Calculations on PbGa2Se2S2 in Cccm, no. 66 with r2SCAN+rVV10 yield a hole effective mass along the b axis of 0.41 m_e, a hole effective mass along the c axis of 0.82 m_e and a hole effective mass along the a axis of 1.8 m_e.

With DFT (r2SCAN), we obtain for K2NiF4-type rubidium tetrafluorozincate a mean atomic volume of 17 Å3/atom.

With DFT (r2SCAN), we obtain for Ti5InSb2 in I4/mcm, no. 140 a bare plasma frequency ωpl of 2.02 eV, an rms electron group velocity at EF of 2.15 ×10⁵ m/s, an interconnect figure of merit ρλ of 28.8 ×10⁻¹⁶ Ω m², a minimum plasma frequency of 1.22 eV, a highest plasma frequency ωp in any direction of 3.05 eV and a product of resistivity and electron mean free path along the most favourable axis of 13.9 ×10⁻¹⁶ Ω m².

With r2SCAN shifted to the HSE06 gap, we obtain for RaCa6O(PO4)4 in R-3m, no. 166 a long-wavelength refractive index of 1.69, a high-frequency dielectric constant of 2.85, a n at 589 nm of 1.70, a long-wavelength birefringence of 0.003, a birefringence at a wavelength of 589 nm of 0.003 and an Abbe number Vd of 68.

Calculations on BaCa3Ni in Pm-3m, no. 221 with DFT (r2SCAN) yield an ε2 at 0.5 eV excluding the intraband (Drude) term of 30, an ε2 at 0.75 eV excluding the intraband (Drude) term of 29, an ε2 at 1 eV excluding the intraband (Drude) term of 21, an ε2 at 1.25 eV excluding the intraband (Drude) term of 22, an ε2 at 1.5 eV excluding the intraband (Drude) term of 17 and an ε2 at 2 eV excluding the intraband (Drude) term of 9.3.

With r2SCAN+rVV10, we obtain for BaTe4Cl6 in P-1, no. 2 a DOS-weighted average of E − E_VBM over occupied Cl 3p states of -2.39 eV.

Calculations on RbCdHfF7 in Cmcm, no. 63 with DFT (r2SCAN) yield a per-atom electron population of the occupied Rb(4p) states of 6.0, a DOS-weighted average of E − E_VBM over occupied Rb 4p states of -6.99 eV, a per-atom electron population of the occupied Cd(4d) states of 10, a DOS-weighted average of E − E_VBM over occupied Cd 4d states of -4.54 eV, a per-atom electron population of the occupied Hf(5d) states of 1.4 and a DOS-weighted average of E − E_VBM over occupied Hf 5d states of -2.92 eV.

Calculations on CsMnSe2 in Immm with r2SCAN+rVV10 yield a me* along c of 1.8 m_e, an effective electron mass in the b direction of 3.4 m_e and an effective electron mass in the a direction of 3.5 m_e.

Calculations on SrSnF4 in P4/nmm with r2SCAN+rVV10 shifted to the HSE06 gap yield a no(589 nm) of 1.85 and a nc(589 nm) of 1.74.

Calculations on Na2UTiN4 in P2/m, no. 10 with DFT (r2SCAN) yield an average QTAIM atomic volume of Na of 8.4 Å^3, an average QTAIM atomic volume of U of 15.0 Å^3, an average QTAIM atomic volume of Ti of 8.1 Å^3 and an average QTAIM atomic volume of N of 15.8 Å^3.

With DFT (r2SCAN), we obtain for LaCuAsO in P4/nmm, no. 129 a per-atom electron population of the occupied La(5d) states of 1.4, an occupied La 5d band centre relative to EF of -3.83 eV, a per-atom electron population of the occupied La(4f) states of 0.2, an occupied La 4f band centre relative to EF of -2.80 eV, a per-atom electron population of the occupied Cu(3d) states of 9.7 and an occupied Cu 3d band centre relative to EF of -3.15 eV.

Calculations on Cs2HgIBr3 in P2_1/m, no. 11 with r2SCAN+rVV10 yield an average QTAIM atomic volume of Cs of 39.4 Å^3, an average QTAIM atomic volume of Hg of 25.9 Å^3, an average QTAIM atomic volume of I of 53.3 Å^3 and an average QTAIM atomic volume of Br of 41.9 Å^3.

Calculations on Ba6Ag2O in P21/c with DFT (r2SCAN) yield a C46 of -1.4 GPa.

Calculations on TlPdRhF6 in P312 with DFT (r2SCAN) yield a largest magnetic moment from the spin density integrated over an atomic sphere of 1.41 μ_B.

With r2SCAN+rVV10, we obtain for gadolinium(II) iodide in P6_3/mmc, no. 194 a mean atomic volume of 36 Å3/atom.

With DFT (r2SCAN), we obtain for LaMgGa2 in Pnma, no. 62 a real part of the dielectric constant at a wavelength of 633 nm of 4.6 and a dielectric loss factor ε″ at 633 nm wavelength of 21.

With r2SCAN+U+rVV10 shifted to the HSE06 gap, we obtain for Na6MnI2Br6 in Fm-3m a direct absorption onset at α = 10 μm⁻¹ of 5.62 eV, a 589 nm absorption coefficient due to k-conserving transitions of 0.00 per μm and an ideal solar cell efficiency for a 0.5 μm thick absorber with direct absorption only of 0.0 %.

With DFT (r2SCAN), we obtain for LaNb6Sn6 in P6/mmm a density of states at the Fermi energy of 0.25 per eV per atom.

Calculations on B19 MoRh with DFT (r2SCAN) yield an average Bader charge of Mo of 0.67 e and an average Bader charge of Rh of -0.67 e.

Calculations on manganese(III) orthophosphate in C2/c, no. 15 with r2SCAN+U yield a bulk/shear modulus ratio of 1.43, a longitudinal sound velocity vL of 6.79 km s⁻¹, a transverse acoustic velocity of 4.09 km s⁻¹, an average speed of sound of 4.52 km s⁻¹, a Debye temperature TD of 605 K and a minimum lattice contribution to the thermal conductivity of 1.7 W/m·K.

With r2SCAN+U, we obtain for Pu2ClF6 in Immm, no. 71 a mean atomic volume of 15 Å3/atom.

With DFT (r2SCAN), we obtain for La4SiSb in C2/c, no. 15 a minimum La–Si interatomic distance of 3.12 Å and a minimum La–Sb interatomic distance of 3.33 Å.

Calculations on Mg6RhBi2 in Immm, no. 71 with r2SCAN+rVV10 yield an orbital-resolved DOS at EF for Rh 4d (eV⁻¹ per Rh atom) of 0.13, an orbital-resolved DOS at EF for Bi 6s (eV⁻¹ per Bi atom) of 0.021 and an orbital-resolved DOS at EF for Bi 6p (eV⁻¹ per Bi atom) of 0.32.

Calculations on dimolybdenum pentoxide in I-4, no. 82 with r2SCAN+U yield a per-atom electron population of the occupied Mo(4d) states of 3.5, an occupied Mo 4d band centre relative to EF of -5.35 eV, a per-atom electron population of the occupied O(2p) states of 4.8 and an occupied O 2p band centre relative to EF of -4.73 eV.